HSE06 hybrid DFT predicts that an Al dopant on a Hf site neighboring a F dopant on an O site (Al(Hf)–F(O)) in polar orthorhombic hafnium dioxide (Pca2_1) (remark: the host may rearrange around Al_Hf–F_O(+2)) has a net spin moment (charge +2) of 2 μB.